Within DFT (r2SCAN), Si: silicon with 2 B and 1 F added, and 1 Si removed, in charge state −1, structure 7e2c4e is found to have a ΔE vs. initial structure of -1.91 eV.